DFT-r2SCAN predicts that ordered BaZr₀.₅Ti₀.₅O₃ (No. 225) (remark: doubtful: it includes the strain energy of another functional's geometry) has a total energy with respect to the P4/mmm structure of -18.91 meV atom⁻¹.